{"compound": "reaction CH3NCH* → CH3N* + CH* on Mo/Si-terminated tetragonal MoSi2(110)", "method": "harmonic transition-state theory on RPBE//rev-vdW-DF2", "log10 kf(200 °C) in s⁻¹": 0.8, "log10 kf(300 °C) in s⁻¹": 3.0, "log10 kf(400 °C) in s⁻¹": 4.6, "base-10 logarithm of the per-site reverse rate constant in s⁻¹ at 300 °C and unit coverages": -6.6}
{"compound": "surface dissociation step SiCl₃F* + * → SiCl₂F* + Cl* on Ni/Si-terminated NiSi(111)", "method": "harmonic transition-state theory on RPBE//rev-vdW-DF2", "remark": "the reactant is unbound in this method, so this means little", "log10 kf(200 °C) in s⁻¹": 4.4, "log10 kf(300 °C) in s⁻¹": 5.8, "log10 kf(400 °C) in s⁻¹": 6.7}